First-principles data

Compound  Case  Functional  Remark  Result
alpha-cristobalite SiO2 (101) surface carrying 4.9 × 10¹⁴ single silanols/cm²  band of the symmetric Ru-C stretch of CH bonded to two C and Ru (one mode per cell) at the reacting site after the step O-H* + Ru(EtCp)(dmpd) → O-Ru(EtCp)* + Hdmpd (dmpd = 2,4-dimethylpentadienyl), computational cell 1.6 nm² in area  r²SCAN+rVV10  not checked against measurements; the product may have lower forms; less sure, as it couples to atoms that were held  IR band intensity per simulation cell (electric field along the surface normal) 1.4 km/mol
Si(100)-(2×1) with coadsorbed OH and H (one pair per dimer, all OH along one edge of the dimer row)  band of the antisymmetric deformation of CH3 bonded to Si (6 modes per cell) at the reacting site after the step O-H* + SiMe3(NMe2) → O-SiMe3* + HNMe2, computational cell 1.2 nm² in area  rev-vdW-DF2  not checked against measurements; the product may have lower forms  IR band intensity per simulation cell (electric field along the surface normal) 7.3 km/mol
β-Si3N4(0001) with 6.0 NH2 and 6.0 NH per nm²  band of the symmetric C-H stretch of CH3 bonded to Si (2 modes per cell) at the reacting site after the step N-H* + SiMe2(NMe2)2 → N-SiMe2(NMe2)* + HNMe2, 1.5 nm² cell  r²SCAN+rVV10  not checked against measurements; the product may have lower forms  IR band intensity per simulation cell (electric field along the surface normal) 5.0 km/mol
hydroxylated monoclinic HfO2(-111) slab carrying 2.3 bridging and 2.3 terminal OH groups per square nanometer  band of the Hf-O stretch of OH bonded to Hf (one mode per cell) at the reacting site before the step O-H* + MoO2Cl2 → O-MoO2Cl* + HCl, computational cell 1.3 nm² in area  r²SCAN+rVV10  not checked against measurements; less sure, as it couples to atoms that were held  IR band intensity per simulation cell (electric field along the surface normal) 26 km/mol
Ge(100)-(2×1), with one H on each dimer atom  band of the antisymmetric C-H stretch of CH3 bonded to N (the higher in wavenumber of 2 such; 3 modes per cell) at the reacting site after the step Ge-H* + Hf(NMe2)4 → Ge-Hf(NMe2)3* + HNMe2, 1.3 nm² cell  GGA-PBEsol  not checked against measurements; the product may have lower forms; rough, from few k-points  IR band intensity per simulation cell (sum over both field directions parallel to the surface) 47 km/mol
hydroxylated α-Al2O3(0001), with 15.3 bridging OH per nm²  band of the O-H stretch of hydrogen-bonded OH bonded to two Al (2 modes per cell) at the reacting site before the step O-H* + MoOCl4 → O-MoOCl3* + HCl, 1.4 nm² cell  r²SCAN+rVV10  not checked against measurements  IR band intensity per simulation cell (electric field along the surface normal) 0.5 km/mol
4H-SiC(0001), with one H on each top Si atom  band of the symmetric C-H stretch of CH3 bonded to Si (3 modes per cell) at the reacting site after the step Si-H* + SiMe3(NMe2) → Si-SiMe3* + HNMe2, 1.0 nm² cell  GGA-PBEsol  not checked against measurements; the product may have lower forms  IR band intensity per simulation cell (electric field along the surface normal) 10 km/mol
bare Ru(0001)  band of the Hf-Cl stretch of Cl bonded to Hf and Ru (2 modes per cell) at the reacting site after the step HfCl4 → HfCl3* + Cl*, 1.0 nm² cell  GGA-PBEsol  not checked against measurements; the product may have lower forms  IR band intensity per simulation cell (electric field along the surface normal) 1.2 km/mol
AlN(10-10), with one NH2 on each top Al and one H on each top N  band of the antisymmetric C-H stretch of CH3 bonded to C (6 modes per cell) at the reacting site after the step N-H* + Hf(NEtMe)4 → N-Hf(NEtMe)3* + HNEtMe, 0.9 nm² cell  rev-vdW-DF2  not checked against measurements; the product may have lower forms  IR band intensity per simulation cell (electric field along the surface normal) 30 km/mol
Si0.5Ge0.5(100)-(2×1), with one H on each dimer atom  band of the bend of GeH bonded to three Si (2 modes per cell) at the reacting site after the step Si-H* + MoO2Cl2 → Si-MoO2Cl* + HCl, 1.2 nm² cell  r²SCAN+rVV10  not checked against measurements; this method's intensities are noisy on Si and Ge, and weak ones by twofold or more; one random arrangement of the alloy; the product may have lower forms  IR band intensity per simulation cell (electric field along the surface normal) 0.1 km/mol